Simulation summary

Within LDA, substitutional antimony on the titanium site in Ti$_{2}$AlC MAX phase (1-in-16 replacement) is found to have a density of states within about 0.4 eV of the Fermi level of 0.419 states/eV per atom.

Substitutional aluminum on the boron site in Sc$_{2}$Rh$_{5}$GaB$_{2}$ [P4/mbm] (1-in-8 replacement) was studied in r2SCAN, where its density of states within about 0.4 eV of the Fermi level equals 0.292 states/eV per atom.

Within HSE06, In$_{2}$AsPS$_{2}$ [Pm] is found to have a density of states within about 0.4 eV of the Fermi level of 0.063 states/eV per atom.

Within LDA, a neutral rhodium-on-cobalt antisite in Rh$_{2}$CoAl$_{4}$ [P4/mmm] (supercell of 28 atoms) is found to have a density of states within about 0.4 eV of the Fermi level of 0.449 states/eV per atom.

MgY2Sn9 [P4/mmm] was studied in PBEsol, where its density of states within about 0.4 eV of the Fermi level equals 0.483 states/eV per atom.

Nb$_{14}$ZnSn [P4/mmm] was studied in HSE06, where its density of states within about 0.4 eV of the Fermi level equals 0.855 states/eV per atom.

Ge substituting for Si (9-fold site) in LaPd6Si4 [P-6m2] (1 in 12) was studied in r2SCAN+rVV10, where its density of states within about 0.4 eV of the Fermi level equals 0.418 states/eV per atom.

Sn substituting for Zr (6-fold site) in Zr3AlN2 [P63/mmc] (1 in 24) was studied in HSE06 (remark: doubtful: the cell's symmetry or starting geometry may have kept it from a lower structure), where its density of states within about 0.4 eV of the Fermi level equals 0.360 states/eV per atom.

Substitutional tin on the aluminum site in CaScAu$_{4}$Al$_{2}$ [R$\bar{3}$m] (1-in-8 replacement) was studied in SOGGA, where its density of states within about 0.4 eV of the Fermi level equals 0.395 states/eV per atom.

Ni$_{2}$CuZn$_{5}$ [I4/mmm] was studied in AM05, where its density of states within about 0.4 eV of the Fermi level equals 0.407 states/eV per atom.

Within r2SCAN+SOC, Ca4Cd3Ag [Im-3m] is found to have a density of states within about 0.4 eV of the Fermi level of 0.655 states/eV per atom.

Within HSE06, substitutional zinc on the indium site in Ca$_{2}$Au$_{3}$InGa$_{4}$ [P$\bar{4}$m2] (1-in-4 replacement) is found to have a density of states within about 0.4 eV of the Fermi level of 0.337 states/eV per atom.